WRu2Zn (space group P4/mmm), (110) surface, 4.3 Å film by HSE06 hybrid DFT (remark: doubtful: it includes the strain energy of another functional's geometry) -> surface energy γ 2.54 J/m2
WB2 (tungsten diboride) (space group #166) by vdW-DF3-opt2 -> DOS within ~0.2 eV of EF 0.301 states/eV per atom
La2AuGe (space group #123), neutral Au_i, 32-atom supercell by r2SCAN meta-GGA -> DOS within ~0.4 eV of EF 0.723 states/eV per atom
Ca2Pd3 (space group #127) by MS-PBEl (remark: doubtful: it includes the strain energy of another functional's geometry) -> formation energy -0.54 eV atom⁻¹
Zr3NbSi4C8 (space group #6) by r2SCAN meta-GGA -> cell parameter a 5.672 Å, b-axis length 3.247 Å, length of lattice vector c 11.01 Å
MgZn4Se4Te (010) (space group #44), 4.1 Å slab by HSE12 -> calculated band gap 3.27 eV
Y6C2NTe3 (space group C2/m) by GGA-PBEsol -> Debye temperature derived from elastic moduli 372.1 K
Au7Ag6 (10-11) (space group #166), 13.9 Å slab by HSE06 hybrid DFT -> work function φ 4.51 eV
Ba3RaTe4 (space group Pm-3m) by r2SCAN meta-GGA -> direction-averaged hole mass mh (harmonic mean) 0.431 mₑ, G_Hill 17.47 GPa, VRH-averaged elastic modulus E 43.92 GPa, mixing enthalpy with respect to Fm-3m RaTe and Fm-3m BaTe 5.518 meV atom⁻¹, Poisson's ratio (Voigt–Reuss–Hill average) 0.257, polycrystalline longitudinal sound velocity 3.178 km/s
BaRh3Zn2 (space group #191) by r2SCAN meta-GGA -> cell parameter a 5.628 Å, length of lattice vector c 3.953 Å, mass density 8.833 g/cm³, nearest-neighbor distance averaged over all atoms 2.674 Å, mean separation ⟨d⟩ between barium and its 18 closest neighbors 3.376 Å
NbW2MoSe8 (space group #8), neutral V_W (site 1 of 2), 24-atom supercell by HSEsol -> DOS within ~0.4 eV of EF 0.052 states/eV per atom
BaGdO3 (10-10) (space group #167), 3.6 Å slab by GGA-PBEsol -> DOS within ~0.2 eV of EF 0.618 states/eV per atom, spin polarization ratio near the Fermi energy 99.48 %, highest spin magnetic moment among all atomic sites 6.661 Bohr magnetons
zinc-blende ZnO, Hf_Zn, 1/16 substitution by DD-r²SCANH (remark: doubtful: the moment doesn't fit the electron count, so bands are partly filled on this k-mesh) -> calculated width of the largest electronic gap close to EF 1.829 eV, calculated gap between the highest occupied and lowest unoccupied levels 0.000 eV, total magnetization of the cell 1.25 Bohr magnetons, highest spin magnetic moment among all atomic sites 0.031 Bohr magnetons [lab value: undoped ZnO (zinc blende, F-43m): band gap = 3.27 eV]
Ba3SnN (space group Pm-3m), neutral Sn interstitial, 40-atom cell, from the pure elements by HSE06 hybrid DFT (remark: doubtful: it includes the strain energy of another functional's geometry) -> formation energy -1.27 eV
Pt4Ni5 (100) (space group #139), 7.8 Å slab by HSEsol (remark: doubtful: the cells may be in different spin or electronic states, so their differences needn't come from the stated change) -> DOS within ~0.2 eV of EF 0.260 states/eV per atom, spin polarization ratio near the Fermi energy -17.98 %, highest spin magnetic moment among all atomic sites 1.289 Bohr magnetons
TaNb3As2P2 (space group #8) by HSE06 hybrid DFT -> calculated band gap 0.00 eV
Cd2HgSe2Te (space group Cm) by r²SCAN+D3(BJ)-ATM -> direction-averaged hole mass mh (harmonic mean) 0.122 mₑ
CaMg5As4 (space group P-3m1) by GGA-PBEsol -> Debye temperature derived from elastic moduli 350.8 K
Co4Ni3 (space group #176) by PET-OMat-S (machine-learned potential) -> lowest optical-branch frequency at the BZ center (negative for an imaginary mode) 153.3 cm-1
FeIr5In4 (space group #123) by r2SCAN meta-GGA -> mean atomic volume 16.1 Å^3/atom
In2Al2N3P (space group Pm), neutral P vacancy, 32-atom cell by HISS -> DOS within ~0.4 eV of EF 0.091 states/eV per atom
Ba3SiO (space group #74) by AM05 -> calculated gap between the highest occupied and lowest unoccupied levels 0.042 eV
Sc4GeS3, (100) film, thickness ≈ 8 Å, In substituted for the outermost Sc by GGA-PBEsol -> calculated band gap 0.00 eV
V5Ir (010) (space group #65), 12.5 Å slab by GGA-PBEsol -> work function φ 4.77 eV
Sc2TiRu3Si3 (space group Amm2) by r²SCAN+rVV10 -> mean atomic volume 14.8 Å^3/atom
Ni3Au3InSn5 (space group #156), neutral V_Ni (site 2 of 3), 36-atom supercell by HSE06 hybrid DFT -> DOS within ~0.4 eV of EF 0.354 states/eV per atom
monoclinic gallium sesquiselenide, Ni_Ga (site 2 of 2), 1/12 substitution by r2SCAN meta-GGA -> total magnetization of the cell 3 Bohr magnetons, highest spin magnetic moment among all atomic sites 1.424 Bohr magnetons
Ti4SiN2 (space group #63), neutral Ti_Si, pure-element reservoirs, 42-atom supercell by GGA-PBEsol -> formation energy 3.15 eV
V5Pd (space group #12), Nb_V (site 2 of 3), 1/20 substitution by GGA-PBEsol -> substitutional energy 0.34 eV
CsRb4Br5 (space group I4/mmm), (110) surface, 6.9 Å film by vdW-DF-C09 -> valence band maximum below the vacuum level 5.53 eV
SbGaS2Te (space group #9), I_Te, 1/6 substitution by DFT-LDA (remark: doubtful: it includes the strain energy of another functional's geometry) -> substitutional energy 0.07 eV
VS (vanadium(II) sulfide) (space group #187) by GGA-PBEsol -> DOS within ~0.4 eV of EF 0.679 states/eV per atom